First-principles data

1. Zn5InGe (P4/mmm), on the lattice of Au5InGe: DFT (r2SCAN) calculated VBM–CBM gap 0.0 eV
2. LaGeN2F (Cmcm), -2.4% uniaxial strain along [100], other dimensions held: hybrid DFT (HSE06) calculated VBM–CBM gap 2.6 eV
3. SnNiPdTi (#216): M06-SX calculated VBM–CBM gap 0.0 eV
4. CsNa2SbSeS3 (Cm): DFT-PBEsol calculated VBM–CBM gap 2.0 eV
5. 3C-SiC (F-43m): LAK calculated VBM–CBM gap 2.2 eV; vs measured: band gap = 2.3 eV (β (cubic, 3C))
6. Ti3C2Si (P63/mmc): hybrid DFT (HSE06) calculated VBM–CBM gap 0.0 eV; vs measured: band gap = 0 eV (a metal, no gap)
7. MgAl2Te4 (R-3m): HSE06+D3(BJ) calculated VBM–CBM gap 1.4 eV
8. SnTiS2Se2 (P3m1): r2SCAN+rVV10 calculated VBM–CBM gap 0.3 eV
9. Na2CdThTe4 (P2/m): hybrid DFT (HSE06) calculated VBM–CBM gap 1.5 eV
10. EuPtSn2Si (I4mm): HISS calculated VBM–CBM gap 0.0 eV
11. CuPd$_2$Mg$_6$ (#164): HISS calculated VBM–CBM gap 0.0 eV
12. BSb (#186): HSEsol calculated VBM–CBM gap 1.3 eV